formula	space group	method	bulk modulus [GPa]	observed
Ni2DyB2C	I4/mmm	r²SCAN	197	bulk modulus = 200 GPa